Calculated properties

Within optPBE-vdW, O-site H (HO) in α-TeO2 (P41212, tetragonal) (sublattice concentration 1/16) (remark: doubtful: it includes the strain energy of another functional's geometry) is found to have a substitution energy of 3.48 eV.